First-principles data

gaseous NbCl5(NH2Me) by PBE0-D3(BJ) → shortest Nb-Cl distance, centre to ligand 2.266 angstrom, longest center-to-ligand Nb-Cl distance 2.338 angstrom, central-atom-to-ligand Nb-N distance 2.347 angstrom, intrinsic atomic orbital charge on the central Nb 1.31 e, QTAIM atomic charge q(Nb) at the central atom 2.50 e
gaseous NbCl4(NHMe) by PBE0-D3(BJ) → shortest Nb-Cl distance, centre to ligand 2.290 angstrom, longest center-to-ligand Nb-Cl distance 2.331 angstrom, central-atom-to-ligand Nb-N distance 1.928 angstrom, intrinsic atomic orbital charge on the central Nb 1.37 e, QTAIM atomic charge q(Nb) at the central atom 2.47 e